Formula  Symmetry  Functional  Mean distance from the Br site to its 3 nearest neighbours [Å]
Sr₂CaBr₆  C2/m, no. 12  HSE06+D3  3.039